Relaxed structures from a DFT study of the reaction Zn(C2H5)2(g) + H* → ZnC2H5* + C2H6(g) (exchange with a surface group; the molecule's C atom bonds to the surface group's H atom, and the rest of the molecule stays on the surface) at a surface In atom on H-covered InN(0001)

They can include metastable forms and reference structures, such as a clean host or a free molecule. Learned potentials proposed many of the starting structures, and made any amorphous part.

A slab (B3C4F9H28In48N48Zn), relaxed in r2SCAN+rVV10 with the first 45 atoms held:
141
Lattice="12.2549 0 0 -6.1275 10.6131 0 0 0 30" pbc="T T F"
F 3.507 1.156 6
F 9.5 2.459 6
F -0.753 3.46 6
F -2.62 4.693 6
F 3.373 5.997 6
F 5.375 6.998 6
F 3.507 8.231 6
F -2.754 9.535 6
F -0.753 10.536 6
B 4.085 0 6.457
B -2.042 3.538 6.457
B 4.085 7.075 6.457
H 10.213 0 6.987
H 1.021 1.769 6.987
H 7.149 1.769 6.987
H 4.085 3.538 6.987
H 1.021 5.307 6.987
H 7.149 5.307 6.987
H -2.043 7.075 6.987
H -5.106 8.844 6.987
H 1.021 8.844 6.987
N 4.085 0 7.997
N 10.213 0 7.997
N 1.021 1.769 7.997
N 7.149 1.769 7.997
N -2.042 3.538 7.997
N 4.085 3.538 7.997
N 1.021 5.307 7.997
N 7.149 5.307 7.997
N -2.043 7.075 7.997
N 4.085 7.075 7.997
N -5.106 8.844 7.997
N 1.021 8.844 7.997
In 2.042 0 8.685
In 8.17 0 8.685
In -1.021 1.769 8.685
In 5.106 1.769 8.685
In 2.042 3.538 8.685
In 8.17 3.538 8.685
In -1.021 5.307 8.685
In 5.106 5.307 8.685
In -4.085 7.075 8.685
In 2.042 7.075 8.685
In -1.021 8.844 8.685
In 5.106 8.844 8.685
N -1.019 1.766 10.848
N 5.107 1.771 10.848
N 2.043 3.539 10.827
N 8.167 3.538 10.847
N -1.019 5.31 10.848
N 5.109 5.303 10.844
N -4.086 7.076 10.827
N 2.035 7.075 10.841
N -1.019 8.841 10.848
N 5.11 8.851 10.842
N -4.089 10.611 10.848
N 2.044 10.611 10.826
In 1.024 1.771 11.546
In 7.151 1.764 11.543
In 4.083 3.539 11.549
In 7.149 5.31 11.548
In -2.047 7.076 11.548
In 4.083 7.079 11.54
In -2.041 3.538 11.556
In 1.025 5.307 11.551
In 1.023 8.844 11.551
In 7.147 8.841 11.553
In -2.043 10.612 11.556
In 4.084 10.611 11.551
N 1.029 1.778 13.695
N 7.157 1.756 13.691
N -2.039 3.538 13.743
N 4.076 3.542 13.696
N 1.034 5.302 13.699
N 7.151 5.318 13.694
N -2.057 7.075 13.697
N 4.08 7.086 13.705
N 7.148 8.83 13.701
N 1.029 8.85 13.697
N -2.044 10.611 13.744
N 4.076 10.609 13.697
In 11.252 1.735 14.391
In 5.125 1.798 14.384
In 2.043 3.538 14.449
In 8.135 3.538 14.382
In -0.999 5.338 14.391
In 5.107 5.307 14.387
In 2.03 7.078 14.413
In -1.001 8.812 14.394
In 5.11 8.857 14.413
In -4.122 10.609 14.393
In 8.168 7.073 14.456
In 2.044 10.61 14.452
N 5.109 5.305 16.531
N -0.993 1.739 16.563
N 5.133 1.792 16.561
N 2.047 3.535 16.58
N 8.138 3.53 16.556
N -1 5.341 16.564
N 2.007 7.08 16.565
N 8.166 7.065 16.589
N -1.009 8.805 16.567
N 5.12 8.878 16.566
N -4.124 10.611 16.566
N 2.043 10.611 16.576
In -2.037 3.537 16.884
In -2.044 10.608 16.892
In 4.074 7.096 17.08
In 4.082 3.551 17.325
In 7.138 5.31 17.344
In 10.196 0 17.397
In 7.169 1.742 17.405
In 1.036 1.787 17.408
In 1.035 5.299 17.393
In -2.066 7.071 17.409
In 7.147 8.828 17.397
In 1.031 8.858 17.399
H 10.231 0.035 19.13
H 1.042 1.756 19.14
H 7.148 1.816 19.133
H 4.285 3.648 19.086
H 6.94 5.147 19.099
H 1.044 5.296 19.13
H 3.515 6.172 19.093
H -2.036 7.047 19.141
H 5.168 7.039 19.089
H 0.993 8.844 19.132
H 7.144 8.827 19.133
C 4.342 6.608 19.684
Zn 5.211 4.92 20.349
H 3.344 8.49 20.263
H 5.058 1.788 20.626
C 3.818 7.609 20.705
H 4.634 7.964 21.337
H 6.893 3.354 21.37
H 3.078 7.135 21.352
C 5.026 2.28 21.603
C 5.846 3.57 21.602
H 3.974 2.463 21.835
H 5.401 1.56 22.337
H 5.839 4.022 22.599

A slab (B3C4F9H28In48N48Zn), relaxed in r2SCAN+rVV10 with the first 45 atoms held:
141
Lattice="12.2549 0 0 -6.1275 10.6131 0 0 0 30" pbc="T T F"
F 3.507 1.156 6
F 9.5 2.459 6
F -0.753 3.46 6
F -2.62 4.693 6
F 3.373 5.997 6
F 5.375 6.998 6
F 3.507 8.231 6
F -2.754 9.535 6
F -0.753 10.536 6
B 4.085 0 6.457
B -2.042 3.538 6.457
B 4.085 7.075 6.457
H 10.213 0 6.987
H 1.021 1.769 6.987
H 7.149 1.769 6.987
H 4.085 3.538 6.987
H 1.021 5.307 6.987
H 7.149 5.307 6.987
H -2.043 7.075 6.987
H -5.106 8.844 6.987
H 1.021 8.844 6.987
N 4.085 0 7.997
N 10.213 0 7.997
N 1.021 1.769 7.997
N 7.149 1.769 7.997
N -2.042 3.538 7.997
N 4.085 3.538 7.997
N 1.021 5.307 7.997
N 7.149 5.307 7.997
N -2.043 7.075 7.997
N 4.085 7.075 7.997
N -5.106 8.844 7.997
N 1.021 8.844 7.997
In 2.042 0 8.685
In 8.17 0 8.685
In -1.021 1.769 8.685
In 5.106 1.769 8.685
In 2.042 3.538 8.685
In 8.17 3.538 8.685
In -1.021 5.307 8.685
In 5.106 5.307 8.685
In -4.085 7.075 8.685
In 2.042 7.075 8.685
In -1.021 8.844 8.685
In 5.106 8.844 8.685
N 8.169 0 10.827
N -1.02 1.766 10.847
N 5.11 1.772 10.842
N 2.043 3.537 10.827
N 8.166 3.537 10.848
N -1.024 5.31 10.847
N 5.109 5.304 10.847
N -4.084 7.076 10.827
N 2.04 7.079 10.847
N -1.017 8.838 10.842
N 5.108 8.847 10.849
N -4.09 10.611 10.842
In 10.209 0 11.549
In 1.023 1.766 11.546
In 4.086 3.535 11.546
In 1.02 5.307 11.537
In 7.151 5.31 11.548
In -2.041 10.61 11.544
In 7.149 1.766 11.551
In -2.043 3.537 11.558
In -2.045 7.079 11.553
In 4.086 7.075 11.558
In -5.104 8.842 11.551
In 1.019 8.848 11.553
N 10.201 0 13.698
N 1.031 1.77 13.692
N 7.15 1.756 13.697
N -2.041 3.536 13.746
N 4.079 3.53 13.692
N 1.022 5.305 13.681
N 7.154 5.316 13.698
N -2.054 7.084 13.7
N 4.086 7.074 13.746
N -5.096 8.836 13.697
N 1.019 8.858 13.7
N -2.039 10.608 13.711
In -0.998 1.737 14.393
In 5.112 1.773 14.404
In 2.039 3.544 14.418
In 8.133 3.534 14.392
In -1.006 5.342 14.389
In 5.122 5.271 14.392
In 2.004 7.08 14.389
In -1.015 8.833 14.421
In 5.128 8.874 14.392
In -4.092 10.61 14.404
In 8.169 0 14.456
In -4.085 7.076 14.456
N 2.032 3.555 16.537
N 8.174 0.002 16.581
N -0.996 1.735 16.576
N 5.118 1.784 16.554
N 8.134 3.539 16.565
N -1.002 5.34 16.56
N 5.122 5.267 16.575
N 2.003 7.075 16.56
N 8.166 7.073 16.582
N -1.002 8.811 16.579
N 5.122 8.875 16.565
N -4.105 10.61 16.554
In -2.04 3.541 16.888
In 4.081 7.075 16.888
In -2.033 10.597 17.089
In 1.051 1.788 17.338
In 4.053 3.521 17.338
In 7.151 1.752 17.389
In 1.031 5.29 17.395
In 7.164 5.325 17.409
In -2.062 7.076 17.403
In -5.093 8.834 17.389
In 1.03 8.862 17.403
In 4.061 10.609 17.409
H 10.265 0.016 19.14
H 4.656 0.875 19.117
H 7.099 1.798 19.124
H 1.243 1.865 19.1
H 3.891 3.395 19.1
H 1.026 5.297 19.127
H 7.103 5.27 19.14
H -2.034 7.039 19.135
H 1.049 8.818 19.135
H -5.107 8.902 19.124
H -3.086 10.55 19.119
C 3.853 0.399 19.709
H -1.202 9.166 20.265
Zn 2.91 2.027 20.405
C -1.7 10.026 20.721
H -2.493 9.639 21.362
H -0.968 10.523 21.359
H 1.107 3.395 21.485
H 2.617 4.274 21.483
C 2.177 3.294 21.688
C 2.41 2.896 23.148
H 1.956 1.931 23.384
H 3.474 2.816 23.383
H 1.983 3.629 23.84

A slab (B3C2F9H22In48N48Zn), relaxed in r2SCAN+rVV10 with the first 45 atoms held:
133
Lattice="12.2549 0 0 -6.1275 10.6131 0 0 0 30" pbc="T T F"
F 3.507 1.156 6
F 9.5 2.459 6
F -0.753 3.46 6
F -2.62 4.693 6
F 3.373 5.997 6
F 5.375 6.998 6
F 3.507 8.231 6
F -2.754 9.535 6
F -0.753 10.536 6
B 4.085 0 6.457
B -2.042 3.538 6.457
B 4.085 7.075 6.457
H 10.213 0 6.987
H 1.021 1.769 6.987
H 7.149 1.769 6.987
H 4.085 3.538 6.987
H 1.021 5.307 6.987
H 7.149 5.307 6.987
H -2.043 7.075 6.987
H -5.106 8.844 6.987
H 1.021 8.844 6.987
N 4.085 0 7.997
N 10.213 0 7.997
N 1.021 1.769 7.997
N 7.149 1.769 7.997
N -2.042 3.538 7.997
N 4.085 3.538 7.997
N 1.021 5.307 7.997
N 7.149 5.307 7.997
N -2.043 7.075 7.997
N 4.085 7.075 7.997
N -5.106 8.844 7.997
N 1.021 8.844 7.997
In 2.042 0 8.685
In 8.17 0 8.685
In -1.021 1.769 8.685
In 5.106 1.769 8.685
In 2.042 3.538 8.685
In 8.17 3.538 8.685
In -1.021 5.307 8.685
In 5.106 5.307 8.685
In -4.085 7.075 8.685
In 2.042 7.075 8.685
In -1.021 8.844 8.685
In 5.106 8.844 8.685
N 2.034 0.001 10.848
N -1.015 1.764 10.849
N 5.106 1.769 10.846
N 2.039 3.537 10.824
N 8.169 3.537 10.847
N -1.015 5.311 10.849
N 5.107 5.306 10.846
N -4.083 7.079 10.826
N 2.033 7.074 10.847
N -1.019 8.838 10.847
N 5.108 8.851 10.847
N 2.044 10.61 10.826
In 7.15 1.763 11.54
In 4.078 3.537 11.539
In 7.151 5.311 11.538
In 4.08 7.08 11.548
In 10.209 0.002 11.551
In 1.027 1.774 11.558
In -2.036 3.537 11.551
In 1.026 5.301 11.557
In -2.045 7.074 11.55
In -5.106 8.842 11.55
In 1.022 8.847 11.552
In -2.047 10.608 11.551
N 10.197 0.005 13.702
N 1.039 1.787 13.71
N 7.155 1.756 13.687
N -2.028 3.537 13.736
N 4.069 3.537 13.68
N 1.039 5.287 13.709
N 7.156 5.319 13.685
N -2.056 7.07 13.7
N 4.075 7.086 13.728
N 7.151 8.829 13.701
N 1.024 8.86 13.703
N -2.053 10.602 13.733
In -0.996 1.739 14.397
In 5.112 1.793 14.372
In 8.147 3.537 14.356
In -0.995 5.335 14.396
In 5.113 5.283 14.367
In 2.006 7.078 14.396
In -1.01 8.814 14.397
In 5.117 8.873 14.395
In -4.123 10.609 14.399
In 8.166 0.005 14.462
In 2.065 3.537 14.498
In 8.167 7.071 14.456
N 5.104 1.783 16.527
N 8.154 3.538 16.528
N 5.105 5.292 16.521
N 8.161 0.016 16.603
N -0.989 1.736 16.57
N 2.086 3.536 16.634
N -0.988 5.338 16.568
N 1.992 7.089 16.57
N 8.163 7.062 16.594
N -1.018 8.795 16.571
N 5.111 8.891 16.566
N -4.137 10.595 16.575
In -2.026 3.538 16.883
In 4.074 7.081 16.884
In -2.054 10.606 16.887
In 7.128 1.775 17.319
In 7.13 5.306 17.308
In 10.194 0.012 17.414
In 1.047 1.785 17.422
In 1.047 5.289 17.421
In -2.062 7.06 17.415
In 7.14 8.819 17.412
In 1.014 8.864 17.41
In 4.1 3.538 17.537
H 10.205 0.024 19.147
H 6.94 2.158 19.077
H 6.951 4.943 19.067
H -2.068 7.022 19.148
H 7.099 8.778 19.145
H 0.983 8.87 19.143
H 0.989 1.713 19.153
H 0.991 5.363 19.152
Zn 5.703 3.566 19.645
H 8.065 2.789 21.486
H 8.013 4.549 21.544
C 6.049 3.612 21.587
C 7.534 3.641 21.919
H 5.555 2.734 22.013
H 5.534 4.497 21.97
H 7.705 3.608 23.001

A slab (B3C4F9H28In48N48Zn), relaxed in r2SCAN+rVV10 with the first 45 atoms held:
141
Lattice="12.2549 0 0 -6.1275 10.6131 0 0 0 30" pbc="T T F"
F 3.507 1.156 6
F 9.5 2.459 6
F -0.753 3.46 6
F -2.62 4.693 6
F 3.373 5.997 6
F 5.375 6.998 6
F 3.507 8.231 6
F -2.754 9.535 6
F -0.753 10.536 6
B 4.085 0 6.457
B -2.042 3.538 6.457
B 4.085 7.075 6.457
H 10.213 0 6.987
H 1.021 1.769 6.987
H 7.149 1.769 6.987
H 4.085 3.538 6.987
H 1.021 5.307 6.987
H 7.149 5.307 6.987
H -2.043 7.075 6.987
H -5.106 8.844 6.987
H 1.021 8.844 6.987
N 4.085 0 7.997
N 10.213 0 7.997
N 1.021 1.769 7.997
N 7.149 1.769 7.997
N -2.042 3.538 7.997
N 4.085 3.538 7.997
N 1.021 5.307 7.997
N 7.149 5.307 7.997
N -2.043 7.075 7.997
N 4.085 7.075 7.997
N -5.106 8.844 7.997
N 1.021 8.844 7.997
In 2.042 0 8.685
In 8.17 0 8.685
In -1.021 1.769 8.685
In 5.106 1.769 8.685
In 2.042 3.538 8.685
In 8.17 3.538 8.685
In -1.021 5.307 8.685
In 5.106 5.307 8.685
In -4.085 7.075 8.685
In 2.042 7.075 8.685
In -1.021 8.844 8.685
In 5.106 8.844 8.685
N 2.038 -0.001 10.848
N -1.019 1.766 10.848
N 5.107 1.771 10.848
N 2.042 3.539 10.827
N 8.168 3.538 10.848
N -1.018 5.309 10.849
N 5.109 5.303 10.844
N -4.086 7.076 10.827
N 2.034 7.075 10.842
N -1.019 8.841 10.848
N 5.109 8.851 10.841
N 2.044 10.611 10.826
In 1.023 1.772 11.548
In 7.151 1.764 11.543
In 4.082 3.539 11.547
In 7.149 5.309 11.549
In -2.046 7.075 11.546
In 4.082 7.079 11.539
In 10.211 -0.001 11.551
In -2.041 3.538 11.557
In 1.025 5.306 11.553
In 1.024 8.844 11.551
In 7.146 8.842 11.551
In -2.044 10.612 11.556
N 1.029 1.781 13.697
N 7.156 1.756 13.691
N -2.04 3.538 13.744
N 4.074 3.542 13.694
N 1.034 5.3 13.702
N 7.15 5.317 13.696
N -2.054 7.073 13.695
N 4.079 7.086 13.704
N 7.147 8.831 13.698
N 1.03 8.85 13.697
N -2.044 10.611 13.743
N 4.076 10.61 13.698
In 11.252 1.735 14.395
In 5.124 1.799 14.382
In 8.136 3.536 14.383
In -0.998 5.337 14.393
In 5.105 5.307 14.387
In -4.086 7.076 14.448
In 2.03 7.078 14.413
In -1.001 8.812 14.391
In 5.11 8.856 14.412
In -4.124 10.609 14.39
In 2.046 3.539 14.456
In 2.045 10.61 14.452
N 5.106 5.304 16.532
N -0.993 1.739 16.568
N 5.129 1.793 16.557
N 2.054 3.536 16.589
N 8.137 3.526 16.561
N -0.999 5.339 16.567
N 2.006 7.081 16.566
N 8.17 7.071 16.58
N -1.01 8.805 16.563
N 5.119 8.877 16.565
N -4.126 10.611 16.564
N 2.044 10.612 16.576
In -2.037 3.537 16.892
In -2.045 10.608 16.884
In 4.072 7.095 17.079
In 4.088 3.55 17.345
In 7.139 5.316 17.324
In 7.162 1.738 17.404
In 1.037 1.786 17.409
In 1.037 5.3 17.398
In -2.065 7.072 17.408
In 7.148 8.828 17.393
In 1.03 8.859 17.397
In 4.068 10.611 17.399
H 10.227 0.022 19.132
H 1.045 1.748 19.142
H 7.108 1.791 19.133
H 4.334 3.64 19.1
H 6.952 5.19 19.085
H 1.049 5.302 19.134
H 3.569 6.125 19.09
H -2.041 7.049 19.14
H 5.142 7.127 19.09
H 0.981 8.846 19.129
H 7.144 8.818 19.129
C 4.359 6.62 19.685
Zn 5.393 5.027 20.343
H 3.212 8.412 20.274
H 8.177 3.579 20.603
C 3.755 7.571 20.711
H 4.54 7.987 21.346
H 5.909 2.797 21.383
H 3.056 7.035 21.356
C 6.254 3.812 21.6
C 7.782 3.869 21.58
H 8.158 4.872 21.793
H 8.224 3.192 22.319
H 5.881 4.058 22.6

A slab (B3C4F9H28In48N48Zn), relaxed in r2SCAN+rVV10 with the first 45 atoms held:
141
Lattice="12.2549 0 0 -6.1275 10.6131 0 0 0 30" pbc="T T F"
F 3.507 1.156 6
F 9.5 2.459 6
F -0.753 3.46 6
F -2.62 4.693 6
F 3.373 5.997 6
F 5.375 6.998 6
F 3.507 8.231 6
F -2.754 9.535 6
F -0.753 10.536 6
B 4.085 0 6.457
B -2.042 3.538 6.457
B 4.085 7.075 6.457
H 10.213 0 6.987
H 1.021 1.769 6.987
H 7.149 1.769 6.987
H 4.085 3.538 6.987
H 1.021 5.307 6.987
H 7.149 5.307 6.987
H -2.043 7.075 6.987
H -5.106 8.844 6.987
H 1.021 8.844 6.987
N 4.085 0 7.997
N 10.213 0 7.997
N 1.021 1.769 7.997
N 7.149 1.769 7.997
N -2.042 3.538 7.997
N 4.085 3.538 7.997
N 1.021 5.307 7.997
N 7.149 5.307 7.997
N -2.043 7.075 7.997
N 4.085 7.075 7.997
N -5.106 8.844 7.997
N 1.021 8.844 7.997
In 2.042 0 8.685
In 8.17 0 8.685
In -1.021 1.769 8.685
In 5.106 1.769 8.685
In 2.042 3.538 8.685
In 8.17 3.538 8.685
In -1.021 5.307 8.685
In 5.106 5.307 8.685
In -4.085 7.075 8.685
In 2.042 7.075 8.685
In -1.021 8.844 8.685
In 5.106 8.844 8.685
N 8.171 0 10.827
N 5.109 1.771 10.847
N 11.231 1.765 10.847
N 2.043 3.539 10.827
N 8.166 3.538 10.849
N -1.021 5.31 10.848
N 5.111 5.304 10.842
N -4.086 7.075 10.827
N 2.038 7.077 10.843
N -1.019 8.842 10.848
N 5.11 8.851 10.842
N -4.087 10.609 10.847
In 1.021 1.768 11.537
In 7.151 1.766 11.549
In 4.087 3.541 11.546
In 1.023 5.309 11.546
In -2.047 7.076 11.547
In 4.088 7.078 11.544
In 4.086 0.001 11.557
In -2.043 3.538 11.557
In 7.149 5.309 11.552
In 1.024 8.847 11.55
In 7.146 8.84 11.553
In 4.083 10.609 11.554
N 4.088 0.003 13.745
N 1.022 1.771 13.681
N 7.155 1.759 13.699
N -2.042 3.539 13.745
N 4.08 3.546 13.692
N 1.031 5.306 13.693
N 7.15 5.319 13.698
N -2.055 7.076 13.696
N 4.091 7.081 13.711
N 7.146 8.83 13.7
N 1.032 8.854 13.696
N 4.075 10.604 13.702
In 11.249 1.734 14.39
In 5.123 1.805 14.393
In 2.041 3.531 14.417
In 8.133 3.542 14.394
In -1.001 5.338 14.388
In 5.112 5.301 14.407
In 2.038 7.08 14.399
In -0.999 8.814 14.391
In 5.113 8.855 14.424
In -4.122 10.608 14.386
In 8.171 0 14.458
In 8.169 7.075 14.456
N 2.034 3.52 16.538
N 2.026 7.083 16.548
N 8.168 0.002 16.585
N -1.001 1.736 16.561
N 5.123 1.808 16.575
N 8.134 3.537 16.568
N -1.001 5.341 16.57
N 5.117 5.288 16.557
N -4.081 7.072 16.581
N -1.005 8.812 16.564
N 5.126 8.876 16.584
N -4.123 10.612 16.554
In 4.082 0.001 16.886
In -2.04 3.535 16.892
In 4.095 7.089 17.093
In 4.054 3.551 17.35
In 1.049 5.292 17.316
In 10.194 0 17.408
In 1.033 1.784 17.392
In 7.164 1.751 17.411
In 7.15 5.324 17.392
In -2.067 7.079 17.409
In -5.094 8.828 17.402
In 1.034 8.854 17.387
H 10.232 0.047 19.14
H 1.046 1.758 19.123
H 7.108 1.805 19.141
H 3.896 3.664 19.105
H 1.23 5.252 19.081
H 7.094 5.284 19.127
H 4.57 6.148 19.125
H -1.985 7.053 19.14
H 3.029 7.201 19.126
H 1.016 8.777 19.122
H -5.062 8.879 19.133
C 3.811 6.689 19.716
H 5.019 8.454 20.251
Zn 2.748 5.135 20.406
H -0.024 3.663 20.544
C 4.46 7.639 20.717
H 2.242 2.864 21.331
H 5.156 7.095 21.358
H 3.701 8.091 21.356
C 0.35 3.896 21.545
C 1.877 3.861 21.592
H -0.047 4.878 21.813
H -0.095 3.167 22.23
H 2.228 4.06 22.61

A slab (B3C4F9H28In48N48Zn), relaxed in r2SCAN+rVV10 with the first 45 atoms held:
141
Lattice="12.2549 0 0 -6.1275 10.6131 0 0 0 30" pbc="T T F"
F 3.507 1.156 6
F 9.5 2.459 6
F -0.753 3.46 6
F -2.62 4.693 6
F 3.373 5.997 6
F 5.375 6.998 6
F 3.507 8.231 6
F -2.754 9.535 6
F -0.753 10.536 6
B 4.085 0 6.457
B -2.042 3.538 6.457
B 4.085 7.075 6.457
H 10.213 0 6.987
H 1.021 1.769 6.987
H 7.149 1.769 6.987
H 4.085 3.538 6.987
H 1.021 5.307 6.987
H 7.149 5.307 6.987
H -2.043 7.075 6.987
H -5.106 8.844 6.987
H 1.021 8.844 6.987
N 4.085 0 7.997
N 10.213 0 7.997
N 1.021 1.769 7.997
N 7.149 1.769 7.997
N -2.042 3.538 7.997
N 4.085 3.538 7.997
N 1.021 5.307 7.997
N 7.149 5.307 7.997
N -2.043 7.075 7.997
N 4.085 7.075 7.997
N -5.106 8.844 7.997
N 1.021 8.844 7.997
In 2.042 0 8.685
In 8.17 0 8.685
In -1.021 1.769 8.685
In 5.106 1.769 8.685
In 2.042 3.538 8.685
In 8.17 3.538 8.685
In -1.021 5.307 8.685
In 5.106 5.307 8.685
In -4.085 7.075 8.685
In 2.042 7.075 8.685
In -1.021 8.844 8.685
In 5.106 8.844 8.685
N -1.019 1.765 10.847
N 5.109 1.772 10.843
N 2.043 3.536 10.827
N 8.166 3.537 10.847
N -1.021 5.312 10.848
N 5.107 5.304 10.848
N -4.083 7.078 10.827
N 2.039 7.08 10.848
N -1.018 8.839 10.842
N 5.109 8.847 10.848
N -4.09 10.612 10.842
N 2.041 10.611 10.827
In 1.024 1.767 11.548
In 7.149 1.765 11.549
In 4.085 3.535 11.549
In 1.024 5.306 11.54
In 7.151 5.311 11.543
In -2.043 10.61 11.546
In 4.081 10.612 11.546
In -2.042 3.537 11.553
In -2.044 7.08 11.554
In 4.084 7.077 11.557
In -5.103 8.845 11.552
In 1.017 8.848 11.556
N 1.031 1.771 13.694
N 7.152 1.756 13.695
N -2.041 3.537 13.738
N 4.078 3.529 13.697
N 1.03 5.301 13.686
N 7.155 5.32 13.691
N -2.052 7.085 13.702
N 4.084 7.079 13.745
N -5.094 8.841 13.699
N 1.013 8.858 13.704
N -2.043 10.607 13.713
N 4.071 10.61 13.694
In 2.035 0 14.416
In -1.001 1.736 14.385
In 5.114 1.77 14.4
In 2.039 3.538 14.433
In 8.134 3.537 14.383
In -1.002 5.339 14.382
In 5.123 5.277 14.382
In 2.003 7.081 14.393
In -1.02 8.835 14.43
In 5.13 8.877 14.394
In -4.085 7.078 14.453
In 2.041 10.612 14.454
N 5.126 1.778 16.549
N -0.989 5.332 16.549
N 2.018 0.004 16.567
N 8.169 0 16.581
N 11.248 1.732 16.558
N 2.037 3.541 16.56
N 8.136 3.549 16.554
N 5.125 5.279 16.561
N 2.001 7.08 16.566
N 8.166 7.074 16.578
N -1.016 8.814 16.592
N 5.128 8.879 16.567
In -2.038 3.539 16.878
In 4.082 7.082 16.887
In -2.043 10.605 17.109
In 4.07 3.522 17.31
In 1.028 1.784 17.376
In 7.161 1.761 17.374
In 1.035 5.288 17.399
In 7.162 5.33 17.404
In -2.062 7.061 17.391
In -5.088 8.836 17.398
In 1.022 8.865 17.408
In 4.06 10.612 17.405
H 10.244 0.011 19.136
H 3.17 0.597 19.146
H 5.036 0.647 19.14
H 1.041 1.82 19.117
H 7.12 1.84 19.113
H 4.093 3.455 19.092
H 1.047 5.305 19.131
H 7.091 5.262 19.134
H -2.034 6.931 19.119
H 1.012 8.843 19.142
H -5.088 8.874 19.133
C 4.109 0.505 19.72
H -1.939 8.937 20.075
Zn 4.061 2.274 20.641
C -1.984 9.886 20.616
H -2.871 9.853 21.25
H -1.111 9.92 21.269
H 3.156 4.295 21.763
H 4.899 4.252 21.887
C 3.999 3.641 22.011
C 3.884 3.134 23.45
H 2.978 2.544 23.601
H 4.729 2.5 23.726
H 3.854 3.96 24.168
